Simulation summary

| crystal | symmetry | theory | volume per atom [Å^3/atom] |
|---|---|---|---|
| AlTiAsO$_{6}$ | P321 | r²SCAN | 9.4 |